{"compound": "Si(001)-(2×1):H surface (termination intact outside the sites involved)", "system": "band of the antisymmetric deformation of GeH3 bonded to Ge (2 modes per cell) at the reacting site before the step GeH3* → GeH* + H2(g) (at the two atoms of one dimer (Ge-GeH3 and Ge-H)), 2.4 nm² cell", "method": "rev-vdW-DF2", "remark": "not checked against measurements", "absolute IR intensity A per cell (E-field perpendicular to the surface) [km/mol]": 1.5}
{"compound": "low-cristobalite SiO2(101) (single-silanol coverage: 4.9 nm⁻²)", "system": "band of the bend of OH bonded to Si (the lower in wavenumber of 2 such; one mode per cell) at the reacting site after the step O-H* + SiH3(NiPr2) → O-SiH3* + HNiPr2, 1.6 nm² cell", "method": "DFT-PBEsol", "remark": "not checked against measurements; the product may have lower forms; less sure, as it couples to atoms that were held; rough, from few k-points", "sum of the two in-plane components of the infrared intensity per cell [km/mol]": 74}
{"compound": "β-Si3N4(0001) with 6.0 NH2/nm² and 6.0 NH/nm²", "system": "band of the rock of NH2 bonded to Si (the 2nd highest in wavenumber of 3 such; one mode per cell) at the reacting site after the step N-H* + Hf(NMe2)4 → N-Hf(NMe2)3* + HNMe2, 1.5 nm² cell", "method": "rev-vdW-DF2", "remark": "not checked against measurements; the product may have lower forms; less sure, as it couples to atoms that were held", "absolute IR intensity A per cell (E-field perpendicular to the surface) [km/mol]": 1.5}